Computed values

[PBEsol on HSE06 geometries] anatase TiO2 (I41/amd, #141), Fe dopant on a Ti site, charge -1, spin 5/2, about D2d symmetry, nucleus: Ti with 6 O at 1.90 to 2.00 Å, 3.03 Å from the atom with the most spin, mean of 4 alike: spin-up minus spin-down electron count in the atom's Voronoi cell = 0.014 electrons
[optB88-vdW//rev-vdW-DF2] Al(acac) adsorbed on Al/Sc-terminated Al3Sc(111), acac: acetylacetonate (remark: the same calculation in rev-vdW-DF2 missed its lab check): E_form using solid Al and CH4, H2O and H2 gases as references = 2.74 eV